Simulation summary

compound, symmetry, theory, result
PtAu, "P4/mmm, tetragonal", GGA-PBEsol, "Drude plasma energy (mean over directions) 6.948 eV; Drude plasma energy (in the basal plane) 7.123 eV; Drude plasma energy (along c) 6.584 eV; resistivity times mean free path, ρλ (mean over directions) 7.252 10⁻¹⁶ Ω m²; resistivity times mean free path, ρλ (in the basal plane) 6.771 10⁻¹⁶ Ω m²; resistivity times mean free path, ρλ (along c) 8.451 10⁻¹⁶ Ω m²"
AgPt, P4/mmm, DFT-LDA, "Drude plasma energy (mean over directions) 6.905 eV; Drude plasma energy (in the basal plane) 7.612 eV; Drude plasma energy (along c) 5.210 eV; resistivity times mean free path, ρλ (mean over directions) 8.210 10⁻¹⁶ Ω m²; resistivity times mean free path, ρλ (in the basal plane) 6.714 10⁻¹⁶ Ω m²; resistivity times mean free path, ρλ (along c) 14.82 10⁻¹⁶ Ω m²"
Co₃Au, "Pm3̄m, cubic", GGA-PBEsol, "Drude plasma energy (mean over directions) 6.712 eV; resistivity times mean free path, ρλ (mean over directions) 6.215 10⁻¹⁶ Ω m²; energy of mixing from Au and Co in the Fm-3m structure 150.4 meV/atom; Poisson's ratio (Hill average) 0.285; longitudinal speed of sound in a polycrystal 5.268 km/s; transverse speed of sound in a polycrystal 2.887 km/s"
Co₂RhAl₃, "P3̄m1, trigonal", GGA-PBE, "Drude plasma energy (mean over directions) 4.160 eV; Drude plasma energy (in the basal plane) 4.172 eV; Drude plasma energy (along c) 4.137 eV; resistivity times mean free path, ρλ (mean over directions) 17.34 10⁻¹⁶ Ω m²; resistivity times mean free path, ρλ (in the basal plane) 17.26 10⁻¹⁶ Ω m²; resistivity times mean free path, ρλ (along c) 17.48 10⁻¹⁶ Ω m²"